Simulation summary

With HSE06, we obtain for an O vacancy near the interface of amorphous Al2O3 on amorphous InGaZn4O7 (6.7 Å into the amorphous InGaZn4O7 from interface 2, at a site bonded to 1 Ga + 1 In + 1 Zn, Fermi level at the VBM of amorphous InGaZn4O7, against O2 molecules) (remark: one site in one model; not converged with the cell's size; a lower structure may be missing; not checked against measurements) a formation energy (charge +2) of 0.14 eV.
Calculations on the reaction BH3(g) → BH2* + H* (dissociative adsorption) at the two atoms of one dimer (bare Ge and bare Ge) on clean Ge0.875Sn0.125(001)-2×1, strained to the lattice of Ge (−1.9%) (2.56 nm² cell) with transition-state theory on RPBE//r2SCAN+rVV10 (remark: r2SCAN+rVV10 missed its lab check on barriers; one random arrangement of the alloy) yield a log10 of the rate constant of crossing the barrier in s⁻¹ (from the adsorbed state, 300 °C) of 11.5, a log10 of the rate constant of crossing the barrier in s⁻¹ (from the adsorbed state, 400 °C) of 11.7 and a log10 of the rate constant of crossing the barrier in s⁻¹ (from the adsorbed state, 500 °C) of 11.9.
With rev-vdW-DF2, we obtain for the reaction CH3C(CH3)N* → CH3C(CH2)N* + H* on Co/Si-terminated CoSi(100) (remark: not checked against measurements) a reaction energy (each species adsorbed separately) of 0.58 eV.
With HSE06 (relaxed in HSE06), we obtain for hydrogen interstitial (H_i) in a-In-Ga-Zn-O with In:Ga:Zn = 5:1:6 (162-atom sample no. 3, Fermi level at the conduction band minimum, against ½H2) (remark: a learned potential made the glass; not checked against measurements; includes a lasting rearrangement of the glass) a formation energy at the most stable site (charge -1, as a hydroxyl beside two trapped electrons) of 0.04 eV.
With r2SCAN-D4//ωB97X-D3(BJ), we obtain for the gas-phase dissociative electron attachment e⁻ + GeMeF2 → GeMeF⁻ + F (remark: not checked against measurements) a thermochemical threshold energy at 0 K of 3.29 eV.
Calculations on the reaction [C2H3O2]* + MoF6 → F* + [C2H3O2]MoF5 at a full inhibitor layer of acetic acid (bound by AcOH + OH* → C2H3O2* + H2O; 3.4 per nm²), less one molecule per cell, on amorphous SiO2 with 4.1 OH per nm² (1.45 nm² cell) with optB88-vdW//r2SCAN+rVV10 (remark: not checked against measurements; from a constrained structure, not a true saddle; one patch of a glass that a learned potential made; the slab has a lower form) yield a transition-state energy (relative to the separated reactants) of 0.47 eV and an activation barrier (from the adsorbed state) of 0.77 eV.
Calculations on off-center Cl on Al's site in Al2Y in Fd-3m with RPBE (remark: not checked against measurements) yield a formation energy relative to that of Cl's most stable site (extreme Al-rich limit, where a native defect costs no energy) of 1.94 eV, a formation energy relative to that of Cl's most stable site (extreme Y-rich limit, where a native defect costs no energy) of 0.00 eV and a formation energy relative to that of Cl's most stable site (chemical potentials midway between their two extremes) of 0.20 eV.
Calculations on the initial uptake of HfCl4 after the inhibitor ethanol (100 Pa; a layer with a one-molecule gap in each cell wherever it stays) on Cu2O(100) (native Cu oxide model, 5.6 bridging OH/nm²) vs. a-SiO2 (4.1 OH/nm²) (precursor at 10 Pa) with transition-state theory on rev-vdW-DF2//r2SCAN+rVV10 (no better than guessing on published processes) (remark: this method missed its lab check on sticking probabilities; first steps on ideal surfaces, not a film's selectivity; one patch of a glass that a learned potential made; the limits are for a further step that takes 1 s or no time; the slab has a lower form; this approach missed its lab check on selectivity; uptake on oxidised Cu may be too low) yield a lower limit of log10 of the uptake rate on oxidised Cu over that on SiO2 (150 °C) of -6.0, a lower limit of log10 of the uptake rate on oxidised Cu over that on SiO2 (250 °C) of -5.3, a lower limit of log10 of the uptake rate on oxidised Cu over that on SiO2 (350 °C) of -4.5, a upper limit of log10 of the uptake rate on oxidised Cu over that on SiO2 (150 °C) of -0.3, a upper limit of log10 of the uptake rate on oxidised Cu over that on SiO2 (250 °C) of -0.5 and a upper limit of log10 of the uptake rate on oxidised Cu over that on SiO2 (350 °C) of -0.5.
With G₀W₀@r2SCAN + r2SCAN relaxation energies, we obtain for As_i in cubic Dy2O3 (remark: a lower state may be missing; the host's gap may be too narrow; not converged with the cell's size; not checked against measurements; 4f levels left out) a transition level above valence band (-1/-3) of 4.23 eV.
With r2SCAN with semicore states, we obtain for an O atom (bonded to 3 Zn at 1.84 to 1.96 Å) in low-density a-InGaZnO4 model with ρ = 4.75 g·cm⁻³ (defect-free, quenched sample 6) (remark: such values missed their lab check; a learned potential made the glass) a quadrupole coupling C_Q of ¹⁷O of 4.64 MHz.
Calculations on the gas-phase ion-pair formation e⁻ + iBu → CH3CH(CH)CH3⁺ (rearranged) + H⁻ + e⁻ (parent molecule: isobutyl radical) with B2GP-PLYP-D3(BJ)//ωB97X-D3(BJ) (remark: not checked against measurements) yield a thermochemical threshold energy at 0 K of 9.65 eV.
Calculations on the reaction Zn(dmap)* → Zn* + dmap* on Cu(111) (dmap: 1-dimethylamino-2-propoxide) with optB88-vdW//rev-vdW-DF2 (remark: the same calculation in rev-vdW-DF2 missed its lab check) yield an activation barrier from the adsorbed reactant of 0.72 eV.
With LAK, we obtain for orthorhombic Sn4La3 in Cmcm, #63 (r2SCAN structure, axes a < b < c) a ballistic conductance per area (across the (001) plane) of 0.230 ×10¹⁵ S/m², a ballistic conductance per area (across the (100) plane) of 0.210 ×10¹⁵ S/m², a ballistic conductance per area (across the (010) plane) of 0.160 ×10¹⁵ S/m², a ballistic conductance per area (across the (110) plane) of 0.208 ×10¹⁵ S/m², a ballistic conductance per area (across the (101) plane) of 0.213 ×10¹⁵ S/m² and a ballistic conductance per area (across the (011) plane) of 0.182 ×10¹⁵ S/m².
With B2GP-PLYP-D3(BJ)//ωB97X-D3(BJ), we obtain for gaseous RuF(CO) (name: carbonylfluororuthenium) (remark: not checked against measurements; not a one-electron transition, so may not be a spectrum's first strong band) a vertical ionization energy of 9.68 eV.
Calculations on the reaction O-H* + MoO2Br2 → O-MoOBr2(OH)* on Cu2O(100) with 5.6 bridging OH per nm² (a model of copper's native oxide) (1.43 nm² cell) with optB88-vdW//r2SCAN+rVV10 (remark: not checked against measurements) yield a reaction energy (from the separated reactants to the adsorbed products, with the surface annealed) of -1.38 eV.
With optB88-vdW//rev-vdW-DF2, we obtain for the reaction RhCl(PF3)2(g) + 1/2 H2O(g) → Rh(s) + 2 PF3(g) + 1/4 O2(g) + HCl(g) (remark: this method missed its lab check, putting depositions too far uphill) an electronic reaction energy of 1.13 eV, a reaction free energy with each gas at 1 bar (200 °C) of -0.24 eV, a reaction free energy with each gas at 1 bar (300 °C) of -0.48 eV and a reaction free energy with each gas at 1 bar (400 °C) of -0.71 eV.